berlinite (AlPO4)
functional: DD-r2SCANH
DD-r²SCANH Eg(min. direct) − Eg(fundamental): 0.09 eV